Calculated properties

r2SCAN + SOC gives monoclinic Cu2CdGeTe3S (Cm, No. 8) (remark: The undoped crystal's own electrons and holes change the coefficient by 10 μV/K or more up to 10¹⁸ per cm³ at 300 K, up to 10¹⁹ at 600 K and up to 10²⁰ at 900 K, and the second set's often at heavier doping and lower temperature too. Those values, of which some even have their sign reversed, hang on the gap, and on giving electrons and holes the same relaxation time. r2SCAN usually makes a gap too narrow. HSE06 gives these bands a gap of 0.66 eV) a Seebeck coefficient α without doping (third most conductive axis, T = 300 K) of -199 μV K⁻¹, a Seebeck coefficient α without doping (third most conductive axis, T = 600 K) of -149 μV K⁻¹ and a Seebeck coefficient α without doping (third most conductive axis, T = 900 K) of -112 μV K⁻¹.
r2SCAN+rVV10 gives monoclinic BiInS3 (P21/m, No. 11) (absolute temperature 300 K) a 50% quantile of the κ_L-weighted phonon frequency distribution of 29 cm-1 and a 90% quantile of the κ_L-weighted phonon frequency distribution of 126 cm-1.
r2SCAN+U gives orthorhombic LaTiO3 a root-mean-square displacement of La along one axis at 298 K of 0.076 Å, a root-mean-square displacement of Ti along one axis at 298 K of 0.062 Å and a root-mean-square displacement of O along one axis at 298 K of 0.085 Å.
r2SCAN+U gives CaMnTi(PO4)3 (Cc) a vibrational Helmholtz energy A_vib at 50 K of 90 meV/atom, a vibrational Helmholtz energy A_vib at 100 K of 89 meV/atom, a vibrational Helmholtz energy A_vib at 200 K of 81 meV/atom, a vibrational Helmholtz energy A_vib at 298 K of 67 meV/atom, a vibrational Helmholtz energy A_vib at 600 K of -8 meV/atom and a vibrational Helmholtz energy A_vib at 1000 K of -159 meV/atom.